First-principles data

Calculations on Y6Al2O (space group Fm-3m) with r²SCAN yield an E_form of -0.9 eV/atom.